Calculated properties

formula	symmetry	system	functional	bulk modulus [GPa]	expt.
zinc-blende CdS	F-43m	-1% biaxial strain in the (111) plane	GGA-PBEsol	64	unstrained CdS (wurtzite, P63mc): bulk modulus 62 GPa (298 K)
IrCu	No. 187	-	PET-MAD-S 1.6 (machine-learned potential)	222	-
rutile-type rhodium dioxide	-	-	GGA-PBEsol	269	-
body-centered cubic sodium	-	-	DFT-LDA	9	bulk modulus 6.3 GPa (293 K)